Simulation summary

ScNi2Al5 (space group Immm, no. 71) by MACE-MPA-0 (machine-learned potential) → frequency of the lowest Γ-point optical mode (negative values denote imaginary frequencies) 49.64 cm-1
AlSbO4 (space group Cmcm) by HSE06 → calculated minimum vertical band gap 3.245 eV